DFT results

## Ba1 N2 O2 Si2 (Pbcn)
PBEsol, at the ground state's structure results
estimated depth of the Ce³⁺ 5d level below the conduction band edge: 0.79 eV

## Ba1 Cd1 Cl4 (I4₁/a)
r2SCAN+U, at the ground state's structure results
estimated depth of the Ce³⁺ 5d level below the conduction band edge: 0.99 eV